Within r²SCAN, WNi6Rh [No. 139] is found to have an interband contribution to ε2 at 3 eV of 21 and an interband contribution to ε2 at 5 eV of 6.8.